First-principles data

r2SCAN gives ScFeCoSi2 in #119 a calculated band gap of 0.00 eV.
r2SCAN + spin-orbit coupling gives Ca5Sn2P6 in #55 a r2SCAN gap with the coupling of 0.85 eV.